DFT results

Within PET-OMat-S (machine-learned potential), TiPdPt2Si3Ge (Pm, monoclinic) (-0.75% uniaxial strain parallel to [001]) is found to have a volume of 15.8 Å^3/atom.
ordered W0.25Mo0.75O3 (Pm, monoclinic) (+1.5% uniaxial strain parallel to [100]) was studied in r2SCAN+SOC, where its electron effective mass equals 1.13 m_e.
Within PBE, Mg3CdZn2S6 (Pm) is found to have a harmonic average of the effective mass of holes over crystal directions of 0.572 m_e.
PbSi5C6 (P3m1, trigonal) (+1.6% isotropic strain within the (10-10) plane) was studied in PBEsol, where its unit-cell parameter c equals 16.01 Å, its crystallographic density Dx equals 4.939 g/cm^3, its mean nearest-neighbour distance equals 1.922 Å, its shortest C–neighbor distance in the first coordination shell equals 1.848 Å, its distance from carbon to the furthest atom in its first coordination sphere equals 1.954 Å and its out-of-plane strain normal to (10-10) equals -0.594 %.
Within PBEsol, the sodium lanthanum titanium oxide NaLaTi2O6 (P4/mmm, tetragonal) (in the NaLaHf2O6 lattice) is found to have a mean nearest-neighbour distance of 2.198 Å and a ⟨dNN⟩ (Ti site, 6-fold coordination) of 2.050 Å.
Within PET-OMat-S (machine-learned potential), Nb8Ni2SiSb (P422, tetragonal) is found to have a volume of 17.1 Å^3/atom.
the sodium gallium sulfide NaGaS2 (I4/mcm, tetragonal) was studied in PBEsol, where its wavenumber of the lowest-lying optical phonon at the Brillouin zone centre (negative if imaginary) equals 78.92 cm-1.
Sc4AsN3 (Cm, monoclinic) was studied in r2SCAN, where its ΔEf equals -1.65 eV atom⁻¹.
Within r2SCAN+D3(BJ), the potassium scandium zirconium oxide KScZr2O6 (Amm2, orthorhombic) (remark: doubtful: it includes the strain energy of another functional's geometry) is found to have a ΔEf of -3.34 eV atom⁻¹.
LiNi3Cu3Ga intermetallic (Amm2, orthorhombic) was studied in PBEsol, where its calculated band gap equals 0.00 eV.
the platinum molybdenum sulfide PtMoS4 (P2/m, monoclinic) (at 0.5 GPa) was studied in WC, where its mean density of states in a window of roughly ±0.2 eV centred on EF equals 0.562 states/eV per atom.
ScBiMn2O6 (R3) (+3.6% uniaxial strain along [0001]) was studied in PBE, where its maximum local spin moment equals 3.537 μ_B.